Simulation summary

- Mg2CdZnO4 (P-4m2), -1% uniaxial strain along [001]: DFT (PBEsol) (remark: without LO-TO splitting) ω<sub>max</sub>(Γ) 602 cm^-1